Computed values

transition-state theory on HSE06-D3(BJ)//r2SCAN+rVV10 run on dried a-SiO2 with strained, exposed Si sites and 1.4 free OH/nm², reaction GeCl4 → GeCl3* + Cl*, lateral cell area 1.45 nm², under 10 Pa of gas (remark: r2SCAN+rVV10 missed its lab check on sticking probabilities; one patch of a glass that a learned potential made; the product can fall back, so it assumes a further step that takes 1 s; the slab has a lower form; with estimated vibrations) finished: base-10 logarithm of the per-site net rate in s⁻¹ at 150 °C, assuming no competing reactions = -1.3, base-10 logarithm of the per-site net rate in s⁻¹ at 250 °C, assuming no competing reactions = -3.5, base-10 logarithm of the per-site net rate in s⁻¹ at 350 °C, assuming no competing reactions = -5.0, base-10 logarithm of the per-site net rate in s⁻¹ at 450 °C, assuming no competing reactions = -6.0
r²SCAN run on a-InGaZnO4 obtained at a quenching rate of 270 K ps⁻¹, O atom (bonded to 1 In and 2 Ga; to 3 Ga without the defect; 3.60 Å from the defect) at interstitial H (charge -1; as a hydroxyl; nearest metals Ga at 2.5 Å, Zn at 2.6 Å, Ga at 2.6 Å, In at 2.8 Å and Ga at 3.0 Å) (remark: such values missed their lab check; a learned potential made the glass; metals trap two of the electrons, and in HSE06 such forms are almost never as stable as charge +1; includes a lasting rearrangement of the glass) finished: ¹⁷O C_Q = 4.85 MHz, η (EFG) = 0.38
HSE06 on r2SCAN geometries run on silicon [#227], Mg on Si's site at the Frank partial of interstitial type, Burgers vector 1/3⟨111⟩, line along ⟨110⟩, fault plane (111), core structure: 5/7 ring, with every atom fourfold, one defect per 15.4 Å of line (remark: the same calculation in r2SCAN missed its lab check) finished: defect–dislocation interaction energy at E_F = E_g/2 above the VBM, attraction counted as positive, charge 0 at the core and -1 in bulk = 2.72 eV, binding energy to the dislocation in charge state 0 (positive = attractive) = 2.85 eV
ωB97M-V//r2SCAN+rVV10 run on HCl adsorbed at aminated monoclinic HfO2(001) (bridging NH2: 3.8 nm⁻², bridging OH: 3.8 nm⁻²), coverage 0.95 per nm², reacted: split into Cl (on Hf) and H (on O), 1 Cl-H bond opened (remark: not checked against measurements; the surface is metastable, as it has a lower form; other products may be lower) finished: energy of reactive adsorption from the gas phase, negative for exothermic adsorption = -1.50 eV
optB88-vdW//r2SCAN+rVV10 run on bare Mo(110), reaction [C4H9S]* + MoCp2H2 → H* + [C4H9S]MoH(C5H5)2 (MoCp2H2 = bis(cyclopentadienyl)dihydridomolybdenum) at a full inhibitor layer of butanethiol (bound by BuSH → C4H9S* + ½ H2; 5.9 per nm²), 1.54 nm² cell (remark: not checked against measurements; a higher saddle may lie on the way; other bonds change too; the top may be a constrained point on the way into the layer) finished: transition-state level, with the zero of energy at the separated reactants = 5.08 eV
RPBE on r2SCAN geometries run on β polymorph of Si3N4 with 6.0 NH2 and 6.0 NH per nm² on its (0001) facet, recoil ejection of NH from the surface, NH with 2 N-Si bonds to the surface given a translational kick straight out along the normal, its N starting 2.35 Å under the highest atom, in a 1.50 nm² cell at 0 K (remark: not checked against measurements) finished: neutral NH removal energy at frozen geometry = 6.64 eV
transition-state theory on r2SCAN+rVV10 run on clean Ru(0001) surface, reaction Ru(dmbd)(CO)3 → Ru(dmbd)(CO)3* (between the inhibitors; Ru(dmbd)(CO)3 = tricarbonyl(2,3-dimethylbutadiene)ruthenium) at a full inhibitor layer of butanal (bound by butanal → C4H7O* + ½ H2; 3.8 per nm²), less one molecule per cell,, lateral cell area 1.57 nm², under 10 Pa of gas (remark: not checked against measurements; from a constrained structure, not a true saddle; the inhibitors move aside, over an unknown barrier; the top may be a constrained point on the way into the layer; with estimated vibrations) finished: log10 of the forward prefactor in s⁻¹ at 250 °C, with the adsorbed state as the initial state = 13.5, log10 k_fwd (k_fwd in s⁻¹, adsorbed reactant) at 250 °C = 0.4
optB88-vdW//PBE0-D3(BJ) run on gas-phase reaction Ir(EtCp)(chd) → Ir(CH3)(chd) + cyclo[C(CH2)CHCHCHCH], chd: 1,3-cyclohexadiene (remark: the same calculation in ωB97M-V missed its lab check on main-group barriers; the saddle lies below the separated products) finished: activation enthalpy at 298 K (one step) = 276.0 kJ/mol